First-principles data

| Compound | Space group | System | Method | Remark | Result |
|---|---|---|---|---|---|
| C replacing O, plus added H, near the interface of an amorphous HfO$_2$ layer on amorphous In$_3$GaZn$_2$O$_8$ | - | 2.5 Å into the amorphous In3GaZn2O8 from interface 1 | DFT (r2SCAN) | one site in one model; the passivant doesn't stay bonded at the defect; its depth differs with its charge; this method missed its lab check | O-H bond length (charge state +7) 0.974 Å; harmonic O-H stretch wavenumber (charge state +7) 3606 cm-1; anharmonic O-H stretch wavenumber (charge state +7) 3407 cm-1; harmonic O-D stretch wavenumber (charge state +7) 2625 cm-1; anharmonic O-D stretch wavenumber (charge state +7) 2520 cm-1 |
| Cu | No. 225 | ordered Mg-for-Cu substitution (1 per 16 Cu sites), neutral Cu15Mg cell of symmetry Im-3m, in tension along [110], other stresses relaxed | DFT (PBEsol) | not checked against measurements; earlier instabilities weren't tested | ideal tensile strength (first peak of the true stress) 4.84 GPa; engineering tensile strain at the peak stress 6.9 %; change in the ideal tensile strength from the pure host's -14.7 % |
| a-SiO$_2$ with F coverage of 4.1 nm⁻² | - | O atom (bonded to H and P; donating an H bond to F) of intact adsorbed BuPO3H2, coverage 0.69 per nm² | r²SCAN ΔSCF on r²SCAN+rVV10 geometries | its lab check passed, but had no case like this; one small patch, and a learned potential made the glass; the surface is metastable, as it has a lower form | core-level O 1s binding energy (from the vacuum level of the adsorbate-free surface, calibrated to one measured line) 540.44 eV; core-level O 1s binding-energy shift (relative to the substrate's own line) 1.64 eV; initial-state part of the O 1s shift (relative to the substrate's own line) 1.32 eV; final-state (screening) part of the O 1s shift (relative to the substrate's own line) 0.32 eV |
| the reaction H2* → 2 H* on Mo(321) precovered with 7.2 Cl per nm² | - | 1.11 nm² cell | RPBE//rev-vdW-DF2 | not checked against measurements | reaction energy (each species adsorbed separately) -0.64 eV |
| amorphous In-Ga-Zn oxide (In:Ga:Zn = 2:1:3) | - | O atom (of a hydroxyl; neighbours Ga at 1.98 Å (which has 4 O), Zn at 2.25 Å (5 O), In at 2.29 Å (6 O); H at 0.975 Å; 0.97 Å from the defect) at interstitial H (charge +1; as a hydroxyl; nearest metals Ga at 2.4 Å, Zn at 2.6 Å, Zn at 2.7 Å, In at 2.7 Å and Ga at 3.0 Å) | r²SCAN with a full core hole | such values missed their lab check; a learned potential made the glass | shift of the onset of the O K-edge absorption (relative to the same atom without the defect) 1.46 eV; shift of the centroid of the O K-edge absorption (relative to the same atom without the defect) 0.52 eV |
| the reaction AlH3(N(CH3)3)* → AlH3* + N(CH3)3* on Ru(0001) precovered with 11.8 F per nm² | - | 1.02 nm² cell | harmonic transition-state theory on rev-vdW-DF2 | this method missed its lab check on clean surfaces' barriers; an adsorbed state may be short-lived; it may split as it lands; only an estimate, as no saddle converged; may be too fast, as any rise to the separated fragments isn't counted | log10 of the forward rate constant in s⁻¹ (200 °C) -13.1; log10 of the forward rate constant in s⁻¹ (300 °C) -8.3; log10 of the forward rate constant in s⁻¹ (400 °C) -5.0 |
| the reaction Al(CH3)3* → Al(CH3)2* + CH3* on Al-terminated Al3Ti(110) precovered with 3.6 CH3CH(CH3)O per nm² | - | 1.4 nm² cell | harmonic transition-state theory on rev-vdW-DF2 | this method missed its lab check on clean surfaces' barriers; the saddle has no imaginary mode on a rigid slab; the layer rearranges into a higher form than its reference, and a lower one may exist | log10 of the reaction probability per collision from the gas (300 °C, if the layer doesn't block it) -9.4 |
| baddeleyite-type HfO$_2$ | - | sulfur–hydrogen complex (S$_{\mathrm{O}}$–H$_{\mathrm{i}}$), on the O site with 3 Hf neighbours at a mean 2.08 Å, net spin 1 μB at charge 0 and 0 μB at charge -1 | DFT (r2SCAN) | one charge is never the lowest (negative U); such values missed their lab check | emission width at 0 K (electron capture at charge 0) 0.58 eV |
| an antiparallel bilayer of MgCl2 on PtSe2 in AbC BaC stacking | - | sites lettered from the bottom, anions in capitals, strained to a common lattice | rev-vdW-DF2 with spin-orbit coupling | not checked against measurements | valence band maximum relative to the vacuum above (at Γ) -5.433 eV; share of the valence band maximum on layer 1 from the bottom 100 %; share of the valence band maximum on layer 2 from the bottom 0.00 %; conduction band minimum relative to the vacuum above (at 0.44 of the way from Γ to M) -4.340 eV; share of the conduction band minimum on layer 1 from the bottom 99 %; share of the conduction band minimum on layer 2 from the bottom 1 % |
| clean Si$_{0.25}$Ge$_{0.75}$(001) (2 × 1) | - | band of the symmetric C-H stretch of CH3 bonded to Si (one mode per cell) at the reacting site after the step SiH3CH3(g) → SiH2CH3* + H* (at the two atoms of one dimer (bare Si and bare Si)), 2.5 nm² cell | DFT (PBEsol) | the product may have lower forms | harmonic wavenumber 2951 cm-1 |
| InP | - | selenium–vacancy complex (Se$_{\mathrm{P}}$–V$_{\mathrm{P}}$), charge +1, spin 1/2, about C1 symmetry, nucleus: P with 4 In at 2.55 to 2.56 Å, 2.56 Å from the atom with the most spin | r²SCAN on HSE06 geometries | this charge is never the stable one | net spin on the atom (in its Voronoi cell) 0.055 electrons |
| Si$_{0.5}$Ge$_{0.5}$(100) surface with every dimer capped by OH at Si and H at Ge, on alternating sides of the row | - | reaction O-H* + AlMe3 → O-AlMe2* + CH4 (first ligand exchange), 1.22 nm² cell | transition-state theory on RPBE//r²SCAN+rVV10 | r2SCAN+rVV10 missed its lab check on barriers; one random arrangement of the alloy | log10 of the rate of crossing the barrier in s⁻¹ (from the gas at 1 Torr, per free site, 400 °C) -3.1; log10 of the rate constant of crossing the barrier in s⁻¹ (from the adsorbed state, 100 °C) 8.0 |
| amorphous In-Ga-Zn oxide (In:Ga:Zn = 3:2:1) | - | O atom (bonded to 2 In, 1 Ga and 1 Zn at 1.91 to 2.40 Å), defect-free, quenched sample 3 | DFT (r2SCAN) | such values missed their lab check; a learned potential made the glass | quadrupole coupling C_Q of ¹⁷O 4.42 MHz; field-gradient asymmetry η 0.54 |
| 3C-SiC | No. 216 | carbon self-interstitial, net spin 1 μB at charge +1 and 2 μB at charge 0 | DFT (r2SCAN) | the spin is unsure; the carrier changes its orbital on the way; from an extrapolated curve; such barriers missed their lab check, and real ones can be far lower | classical capture barrier from the configuration-coordinate curves (hole capture at charge 0) 0.37 eV |
| Si(100)-(2×1), with one H on each dimer atom | - | etch step F2(g) → F (on a further Si and a further Si) + F (on the site's neighbour Si), with the surface's Si-Si parted (the first reaction of F2 near the Si-Si back bond of (*Si)2(*SiH)SiH; biaxially strained by -2%), 1.14 nm² cell | r²SCAN+rVV10 | not checked against measurements | reaction energy (from the separated reactants to the product) -5.46 eV |
| a-Ti$_{45}$C$_{30}$N$_{25}$ | - | melt-quenched | DFT (PBEsol) | some light atoms bonded to each other; a learned potential made the glass | shortest distance from N to the nearest N 2.37 Å; shortest distance from N to the nearest C 1.32 Å; shortest distance from N to the nearest Ti 1.85 Å; shortest distance from C to the nearest C 1.34 Å; shortest distance from C to the nearest Ti 1.96 Å; shortest distance from Ti to the nearest Ti 2.57 Å |
| diffusion of the pair of substitutional S and a vacancy on Rh sites along the Σ5 (310)[001] symmetric tilt grain boundary in CsCl-type RhAl | - | - | DFT (r2SCAN) | not checked against measurements; a path might leave an antisite behind | migration barrier (along [1-30]) 4.92 eV; migration barrier in the easiest direction minus the bulk's -1.41 eV; migration barrier in the easiest direction minus the bulk's, plus the segregation energy -3.97 eV |
| reactant complex (RC) for PtF₆ + (CH₃)₂NNH₂ → Pt(CH₃N(CH₃)NH)F₅ + HF (protolysis, gas phase) | - | triplet | PW6B95-D3(BJ)//ωB97X-D3(BJ) | not checked against measurements; strong spin-orbit coupling is left out | enthalpy at 298 K relative to the separated reactants -355.9 kJ/mol |
| H elimination from adsorbed Si$_3$H$_8$ to adsorbed SiH$_3$SiHSiH$_3$ on Si-terminated IrSi(011) (lattice axes b < a < c) carrying 8.9 Cl/nm² | - | 1.57 nm² cell | rev-vdW-DF2 | this method missed its lab check on clean surfaces' barriers; it binds differently on the clean surface; the clean surface's value is doubtful | energy of the transition state less that on the clean surface, both relative to the gas 0.85 eV |
| AlSb | F-43m | Hf on Al's site, charge +1, no free-carrier scattering, 1e20 defects/cm³, 300 K, relaxation-time approximation | PBEsol (partly with r²SCAN force constants) + T-matrix and Boltzmann transport | the same calculation in r2SCAN missed its lab check on dopants that give free carriers; the defect's scattering is probably a little low | phonon frequency (below which 50% of the heat is carried) 1.1 THz; phonon mean free path (below which 50% of the heat is carried) 150 nm |
| pristine CoSi$_2$(111) terminated by a complete Si–Co–Si triple layer | - | surface Si atom (bonded to 3 Co and 2 Si, and to N of the adsorbate; 0.1 Å above the adsorbate-free surface's top heavy atom; one of 3 alike) beside intact adsorbed ZrCp(NMe2)3, coverage 0.91 per nm² | RPBE ΔSCF on r²SCAN+rVV10 geometries | its lab check passed, but had no case like this; partly dissociated, with a bond stretched by over 18% | core-level Si 2p3/2 binding energy (from the Fermi level, calibrated to one measured line) 99.48 eV; core-level Si 2p3/2 binding-energy shift (relative to the substrate's own line) -0.02 eV |
| second intermediate in the aqueous cleavage of the Si-Si bond of SiH2F-SiH3 (a cluster model of silicon) by HF2⁻ with NH4⁺ | - | 3 further explicit waters, etchant at 1 mol/L, its parts already together, associative path; at this point: with the bond broken and a new group on the center | ωB97M-V/SMD//B3LYP-D4 | - | intrinsic atomic orbital charge on the central Si 1.48 e; intrinsic atomic orbital charge on the leaving Si -0.29 e |
| HfZrO$_4$ | No. 7 | rhodium replacing hafnium, net spin 1 μB at charge 0 and 0 μB at charge -1 | HISS + one-dimensional multiphonon theory with HSE06 coupling | the host also self-traps holes; from an extrapolated curve; other routes probably dominate; depends on where the coupling is taken; such values missed their lab check badly, and real capture can be far faster | direct multiphonon capture cross-section at 300 K (hole capture at charge -1) 5.8e-19 cm² |
| amorphous In-Ga-O with In:Ga = 1:2 | - | Ga atom (bonded to 4 O; 3.76 Å from the defect) at interstitial H (charge +1; as a hydroxyl; nearest metals Ga at 2.4 Å, In at 2.8 Å, Ga at 2.8 Å, In at 3.0 Å and Ga at 3.1 Å) | DFT (r2SCAN) | such values missed their lab check; a learned potential made the glass | quadrupole coupling C_Q of ⁷¹Ga 13.0 MHz; field-gradient asymmetry η 0.22 |
| gaseous MoF5(NHtBu) | - | name: (tert-butylamido)pentafluoromolybdenum | binary-encounter-Bethe (BEB) theory on G0W0 levels//ωB97X-D3(BJ) | not checked against measurements | electron-impact ionization rate coefficient (Maxwellian electrons, kT = 2 eV) 1.6e-16 m³/s; electron-impact ionization rate coefficient (Maxwellian electrons, kT = 3 eV) 2e-15 m³/s; electron-impact ionization rate coefficient (Maxwellian electrons, kT = 5 eV) 1.8e-14 m³/s; electron-impact ionization rate coefficient (Maxwellian electrons, kT = 10 eV) 1.2e-13 m³/s |
| an adlayer of RhCp on Rh(100) | - | 1.16 nm² cell | r²SCAN+rVV10//rev-vdW-DF2 | not checked against measurements | mean formation energy per adsorbate (0.9 per nm², against Rh(s), CH4(g) and H2(g)) 4.85 eV; mean formation energy per adsorbate (1.7 per nm², against Rh(s), CH4(g) and H2(g)) 4.95 eV; mean formation energy per adsorbate (2.6 per nm², against Rh(s), CH4(g) and H2(g)) 5.02 eV; mean formation energy per adsorbate (3.4 per nm², against Rh(s), CH4(g) and H2(g)) 5.02 eV |
| Si–H cleavage through NH$_3$-assisted water attack on SiF$_3$-H in aqueous solution | - | 3 further explicit waters, etchant at 1 mol/L, associative path | ωB97M-V/SMD//B3LYP-D4 | this method missed its lab check; the change with temperature is unreliable | Gibbs energy barrier at 80 °C (largest rise from the reactants or any minimum reached first) 94.0 kJ/mol; log10 of the Eyring rate per bond in s⁻¹ (80 °C, 1 mol/L of etchant) -1.0 |
| AlN | - | nitrogen–nitrogen complex (N$_{\mathrm{i}}$–N$_{\mathrm{i}}$), charge -1, spin 1/2, about C1 symmetry, nucleus: N with 4 Al at 1.84 to 2.00 Å, 2.32 Å from the atom with the most spin | PBEsol on HSE06 geometries | - | isotropic ¹⁴N hyperfine coupling a 24.3 MHz; axial ¹⁴N hyperfine coupling b (A∥ = a + 2b) 5.29 MHz; quadrupole coupling eQVzz/h of ¹⁴N 0.52 MHz; net spin on the atom (in its Voronoi cell) 0.107 electrons |
| beta-Si$_3$N$_4$ | - | boron–carbon complex (B$_{\mathrm{Si}}$–C$_{\mathrm{Si}}$), net spin 1 μB at charge -2 and 0 μB at charge -3 | HISS | the pair isn't bound at some charges; one vibration describes it poorly; such values missed their lab check | Huang Rhys factor (charge -2, from the geometry of charge -3) 33; effective phonon energy (charge -2, along the -2/-3 configuration coordinate) 82 meV; Huang Rhys factor (charge -3, from the geometry of charge -2) 22; effective phonon energy (charge -3, along the -2/-3 configuration coordinate) 93 meV; emission width at 0 K (hole capture at charge -3) 0.72 eV |
| gaseous V(NtBu)Br3 | - | name: tribromo(tert-butylimido)vanadium | binary-encounter-Bethe (BEB) theory on Hartree-Fock orbitals with an ωB97M-V threshold | not checked against measurements; its ionization threshold is unsure | peak total electron-impact ionization cross section 25.9 Å²; electron energy at the peak of the ionization cross section 72 eV |
| PdSi | Pnma | MnP-type structure, axes b < a < c, in shear on (101) along [010], other stresses relaxed | DFT (PBEsol) | not checked against measurements | engineering shear strain at the peak stress 15.8 % |
| the reaction Ru(Me-amd)2* → Ru(CH3NC(CH3)NCH2)(Me-amd)* + H* on Al/Ru-terminated RuAl(110) | - | Me-amd: N,N'-dimethylacetamidinate | rev-vdW-DF2 | this method puts whole depositions too far uphill | reaction energy (each species adsorbed separately) -0.29 eV |